| crystal | system | functional | remark | lower bound on the base-10 logarithm of the uptake rate on Pt(111) relative to SiO$_{2}$ at 150 °C | lower bound on the base-10 logarithm of the uptake rate on Pt(111) relative to SiO$_{2}$ at 250 °C | lower bound on the base-10 logarithm of the uptake rate on Pt(111) relative to SiO$_{2}$ at 350 °C | upper limit of the log10 uptake-rate ratio Pt(111)/SiO$_{2}$ at 150 °C | upper limit of the log10 uptake-rate ratio Pt(111)/SiO$_{2}$ at 250 °C | upper limit of the log10 uptake-rate ratio Pt(111)/SiO$_{2}$ at 350 °C |
|---|---|---|---|---|---|---|---|---|---|
| clean Pt(111) vs. amorphous SiO$_{2}$ with 4.1 OH/nm² | initial uptake of tricarbonyl(trimethylenemethane)ruthenium after the inhibitor trimethoxy(propyl)silane (100 Pa; a full layer wherever it stays), precursor at 10 Pa | transition-state theory on r²SCAN+rVV10 (no better than guessing on published processes) | this method missed its lab check on sticking probabilities; first steps on ideal surfaces, not a film's selectivity; one patch of a glass that a learned potential made; the limits are for a further step that takes 1 s or no time; the reference surface relaxed to a lower form; the slab has a lower form; this approach missed its lab check on selectivity; uptake on Pt(111) is rough | 1.0 | -1.4 | -3.1 | 7.0 | 7.2 | 8.1 |